Q: What does optB88-vdW give for a substitutional gold impurity at the rhodium site (Au_Rh) in RhCr2 (No. 227) (1 of 8 replaced)?
A: The near-Fermi-level density of states (DOS, window half-width ≈ 0.4 eV) is 0.941 states/eV per atom.